Cs3Pb2PaS6 in C2/m / r2SCAN+rVV10 shifted to the HSE06 gap / RI (λ = 589 nm, ⊥ ab plane) 2.34 / refractive index along the b axis at 589 nm 2.56 / refractive index for 589 nm light polarised parallel to the a-axis 2.57